DFT results

crystal & symmetry & functional & linear dichroism at the C 1s absorption edge [Mb] & BSE depth of the lowest-energy C K-edge XAS peak below the CBM [eV] \\
\hline
monoclinic CAsOF$_{7}$ & Cm, monoclinic & BSE on r²SCAN & 29.40 & 7.4 \\